{"formula": "surface reaction CH3C(CH)C(CH2)CH3_ads → CH3C(CH)C(CH)CH3_ads + H_ads on single-crystal Ru(10-11)", "xc": "rev-vdW-DF2", "remark": "not checked against measurements", "ΔrE for separately adsorbed species [eV]": -0.57}
{"formula": "transition structure for formation of SiH3Cl and SiH2ClN(CH3)2 via gas-phase ligand exchange of SiH3N(CH3)2 with SiH2Cl2", "case": "singlet path", "xc": "ωB97X-D3(BJ)", "Si-N distance (breaking bond) [angstrom]": 1.97, "Mayer bond order of the breaking Si–N bond": 0.67, "Si-Cl distance (breaking bond) [angstrom]": 2.53, "Mayer bond order of the breaking Si–Cl bond": 0.41, "distance between the Si and Cl atoms of the bond being made [angstrom]": 2.34, "Mayer bond order (MBO) of the Si–Cl bond being formed": 0.66}
{"formula": "the reaction TiCl4* + H* → TiCl3* + HCl* on N/Ti-terminated TiN(100)", "xc": "harmonic transition-state theory on r2SCAN+rVV10//rev-vdW-DF2", "remark": "the same calculation in rev-vdW-DF2 missed its lab check on barriers; the saddle is only one stage's, and another may be higher; freeing the products takes more than this barrier; DFT didn't follow the whole path; a reactant or product has no intact minimum", "log10 of the forward rate coefficient in s⁻¹ per surface site at 200 °C, for unit coverages of the reactants": -10.8, "log10 of the forward rate coefficient in s⁻¹ per surface site at 300 °C, for unit coverages of the reactants": -6.4, "log10 of the forward rate coefficient in s⁻¹ per surface site at 400 °C, for unit coverages of the reactants": -3.4}
{"formula": "InGaZnO4 (indium gallium zinc oxide)", "sg": "No. 10", "case": "defect pair of a hydrogen interstitial and a substitutional tungsten impurity at the indium site (H_i–W_In), with its cations ordered, on the In site with 6 O neighbours at a mean 2.19 Å, net spin 1 μB at charge +3 and 2 μB at charge +2", "xc": "HSE06", "remark": "the pair isn't bound at some charges", "(2+/3+) thermodynamic transition level above the valence band edge [eV]": 2.44, "(2+/3+) thermodynamic transition level below the conduction band edge [eV]": 0.58}
{"formula": "amorphous MoO3 with 4.1 × 10¹⁴ OH/cm² (model of Mo native oxide)", "case": "tetrakis(dimethylamido)hafnium adsorbed on a full inhibitor layer of acetic acid (bound by AcOH + OH* → C2H3O2* + H2O; 4.1 per nm²), 1.46 nm² cell", "xc": "transition-state theory on HSE06-D3(BJ)//r2SCAN+rVV10", "remark": "not checked against measurements; a structure isn't fully relaxed; includes a rearrangement of the surface; one patch of a glass that a learned potential made; the reference layer relaxed to a lower form; with estimated vibrations", "Arrhenius Ea for molecular desorption at 250 °C [eV]": 1.50, "log10[k_des,mol (s⁻¹)] at 150 °C": 2.1, "log10[k_des,mol (s⁻¹)] at 250 °C": 5.5, "log10[k_des,mol (s⁻¹)] at 350 °C": 7.8}
{"formula": "beta-trisilicon tetranitride", "sg": "No. 176", "case": "substitutional hafnium impurity at the silicon site (HfSi), net spin 1 μB at charge -1 and 0 μB at charge -2", "xc": "HSE06", "remark": "such values missed their lab check", "emission bandwidth at 0 K for hole capture by a center of charge -2 [eV]": 0.75}
{"formula": "Si–N bond cleavage in the silicon nitride cluster model Si(NH2)2F-NHSiH3 by HF with HCl in aqueous solution", "case": "3 further explicit waters, etchant at 1 mol/L, its parts already together, associative path", "xc": "B3LYP-D4/C-PCM", "remark": "this method missed its lab check; probably overstates the barrier, as another protonated group would leave first; ωB97M-V's Si-N barriers are far below those from measured etch rates", "Gibbs free energy increase at 25 °C between the two points that define the ωB97M-V barrier [kJ/mol]": 31.3}
{"formula": "gaseous ZnH(SiMe3)", "case": "name: hydrido(trimethylsilyl)zinc", "xc": "ωB97X-D3(BJ)", "Hirshfeld charge on Zn [e]": 0.31, "partial charge (Hirshfeld) of the lone H on central Zn [e]": -0.20, "Hirshfeld charge on the trimethylsilyl ligand [e]": -0.11}
{"formula": "the gas-phase ligand exchange In(CH3)3 + SiH2Cl2 → In(CH3)2Cl + SiH2ClCH3", "xc": "transition-state theory with Eckart tunneling on r2SCAN-D4//ωB97X-D3(BJ)", "remark": "not checked against measurements", "decadic logarithm of the reaction rate constant in cm³ per molecule per second at 100 °C in the high-pressure limit": -24.9, "decadic logarithm of the reaction rate constant in cm³ per molecule per second at 200 °C in the high-pressure limit": -22.9, "decadic logarithm of the reaction rate constant in cm³ per molecule per second at 300 °C in the high-pressure limit": -21.6, "decadic logarithm of the reaction rate constant in cm³ per molecule per second at 400 °C in the high-pressure limit": -20.6}
{"formula": "methylated amorphous SiO2 as a model for SiOCH, with 2.8 Si–CH3 nm⁻² and 1.4 OH nm⁻²", "case": "inhibitor layer of isopropanol (bound by iPrOH + OH* → C3H7O* + H2O), 1.45 nm² cell", "xc": "ωB97M-V//r2SCAN+rVV10", "remark": "r2SCAN+rVV10 missed its lab check on layers' densities and losses; another form might fill its gaps; one patch of a glass that a learned potential made; the slab may have a lower form; this layer may not form", "reaction energy per additional molecule on increasing the coverage from 0 to 0.7 nm⁻² [eV]": -0.33, "reaction energy per additional molecule on increasing the coverage from 0.7 to 1.4 nm⁻² [eV]": 0.89}
{"formula": "the gas-phase ion-pair formation e⁻ + Sn(SiCl3)Cl3 → SnCl3⁻ + SiCl3⁺ + e⁻", "xc": "PBE0-D3(BJ)//ωB97X-D3(BJ)", "remark": "not checked against measurements", "thermochemical onset at 0 K [eV]": 6.48}
{"formula": "surface reaction C2H5_ads → C2H4_ads + H_ads on single-crystal W(110)", "xc": "rev-vdW-DF2", "carbon-hydrogen distance in the activated complex (bond being broken) [angstrom]": 1.52, "imaginary frequency of the transition state (magnitude, rigid slab) [1/cm]": 996, "q_Bader(ads) at the TS [e]": -0.68, "ΔZPE‡ (forward) [eV]": -0.13}